Computed values

According to rev-vdW-DF2, the band of the skeletal bend at SiH bonded to two N and O (mixed with the skeletal bend at N bonded to two C, Hf and Si; one mode per cell) at the reacting site after the step Hf-O-H* + SiH(NMe2)3 → Hf-O-SiH(NMe2)2* + HNMe2 (earlier: HfCl4 binds at O-H and loses Cl as HCl, then H2O replaces the grafted group's Cl with OH, releasing HCl (three times)) on α-cristobalite SiO2(101) with 4.9 single silanols per nm² (1.6 nm² cell) (remark: not checked against measurements; the product may have lower forms) has an infrared intensity I$_⊥$ (per cell, field perpendicular to the surface plane) of 14 km/mol.
According to r²SCAN+rVV10, the band of the symmetric C-H stretch of CH3 bonded to Si (3 modes per cell) at the reacting site before the step Cl* + SiMe3* → SiMe3Cl (earlier: SiMe3Cl dissociates at its bond to Cl) on bare iridium (111) substrate (computational cell 1.0 nm² in area) (remark: not checked against measurements) has an infrared intensity I$_⊥$ (per cell, field perpendicular to the surface plane) of 0.4 km/mol.
According to DFT (PBEsol), the band of the C-C stretch of CH bonded to two C and Hf (the lower in wavenumber of 2 such; 2 modes per cell) at the reacting site after the step O-H* + HfCp2Cl2 → O-Hf(C5H5)2Cl* + HCl on hydroxylated m-HfO$_2$(-111) with 2.3 terminal and 2.3 bridging OH groups per nm² (computational cell 1.3 nm² in area) (remark: not checked against measurements; the product may have lower forms) has an infrared intensity I$_⊥$ (per cell, field perpendicular to the surface plane) of 0.4 km/mol.
At the r²SCAN+rVV10 level, the band of the rock of SiH3 bonded to Si (2 modes per cell) at the reacting site after the step Si2H6(g) → Si2H5* + H* (at two neighbouring top atoms (bare Si and bare Si)) on H/Si(111) (H-capped everywhere but the reacting site) (computational cell 1.2 nm² in area) (remark: not checked against measurements; the product may have lower forms) shows an infrared intensity I$_⊥$ (per cell, field perpendicular to the surface plane) of 13 km/mol.